Calculated properties

r2SCAN meta-GGA run on RbBa(CO3)F (P-6m2) finished: heat of formation = -2.6 eV per atom
r2SCAN meta-GGA run on YGe2OBr3 (P-3m1) finished: volumetric mass density = 4.39 g/cm^3, ΔE vs. competing phases = 44 meV atom⁻¹, E_coh per atom = 4.27 eV per atom
r2SCAN+rVV10 run on Zn5Sb2Br4 (I-4) finished: volumetric mass density = 4.82 g/cm^3, ΔE vs. competing phases = 36 meV atom⁻¹, E_coh per atom = 2.35 eV per atom
r2SCAN+rVV10 run on Li2AlCl5 (P21) finished: dh = 6.3 pC/N, lowest principal piezoelectric d coefficient (E ∥ polar axis) = -4.7 pC/N, largest shear component of the piezoelectric tensor dij = 31.2 pC/N, k²_max (thickness-shear mode) = 11.4 %
phonons alone in r2SCAN, at 300 K run on InP3 (R-3m) finished: electron λ_mfp (300 K, r2SCAN) = 13.9 nm
r2SCAN meta-GGA run on MgCdSn2P4 (I-42m) finished: theoretical lowest direct bandgap = 0.72 eV
r2SCAN meta-GGA run on BaMg2Sb2 (P-3m1), temperature: 600, carriers: holes, doping: 19 finished: μh (AMSET, 600 K, second-best axis) = 27 cm² V⁻¹ s⁻¹, ratio of POP to total scattering rate for holes in the pristine crystal at T = 600 K = 93 %, hole mobility at p = 10¹⁹ cm⁻³ and 600 K (AMSET) = 43 cm² V⁻¹ s⁻¹, σ (p = 10¹⁹ cm⁻³, 600 K, AMSET) = 68 S/cm, hole deformation potential = 2.7 eV
an optimally tuned hybrid with spin-orbit coupling run on Rb3Au3P2 (R-3m) finished: theoretical energy band gap = 1.9 eV